Calculated properties

DFT (r2SCAN) gives tetragonal SrTiCu (P4/nmm) a mass per unit volume of 4.21 g/cm3, an E_compound − E_competing phases of 249 meV/atom, a cohesion energy of 3.30 eV/atom and a DOS at the Fermi level of 0.75 per eV per atom.
r2SCAN+U gives trigonal Na2FeAlMo2O10 (P3m1) a mass per unit volume of 3.81 g/cm3 and an E_compound − E_competing phases of 78 meV/atom.